Calculated properties

Formula  Symmetry  System  Method  Remark  Result
Hf32BC32  R3m, #160  spin-unpolarized  DFT (r2SCAN)  -  density 12.57 g/cm³; cohesive energy 8.00 eV/atom; states at Fermi level 0.155 per eV per atom
MgAgCl3  R-3, #148  -  r2SCAN+U, scaled to measurement  -  energy of Mn²⁺'s emission from r2SCAN+U 1.94 eV
Ni4TiAs2(211) slab  P42/mnm, #136  -  RPBE  -  adsorption energy of whole N2 in RPBE -0.44 eV
realgar (As4S4)  P21/c, #14  -  hybrid DFT (HSE06)  -  calculated least direct gap 2.55 eV
L12 TaRh3  Pm-3m  -  DFT (PBEsol)  -  density 14.29 g/cm³; energy above competing phases -108 meV/atom; states at Fermi level 0.49 per eV per atom
K2NiF4-type ZrBa2O4  -  -  r2SCAN for the defects, against the other code's G0W0 band edges  -  p-type doping limit above G0W0's valence-band top 1.26 eV; n-type doping limit below G0W0's conduction-band bottom -0.26 eV
Dy4PbTe3  Cmmm, #65  -  r2SCAN+rVV10  4f moments left out  net moment 0.00 μB per atom
Fe3Co4Ge  P4/mmm  (100) surface  DFT (r2SCAN)  -  adsorption energy of H2O by r2SCAN -0.52 eV; adsorption energy of NH3 by r2SCAN -0.89 eV; adsorption energy of H2O less that of NH3 by r2SCAN 0.37 eV
In15BSb16  Cm  -  r2SCAN+rVV10  -  density 5.72 g/cm³; energy above competing phases 61 meV/atom; cohesive energy 2.95 eV/atom
WZr7Sr8O24  P-1, #2  -  r2SCAN0  -  density 5.84 g/cm³; energy above competing phases 23 meV/atom
inverse trirutile WCr2O6(110) slab  P42/mnm, #136  on: cation, u: Cr 0 W 0  r2SCAN+U with 0 eV on Cr and 0 eV on W  with the NH3 split  adsorption energy of NH3 on a metal or metalloid ion -2.08 eV
FeCaTeO6  C2, #5  -  r2SCAN+rVV10  -  density 4.74 g/cm³; energy above competing phases -4 meV/atom; cohesive energy 4.81 eV/atom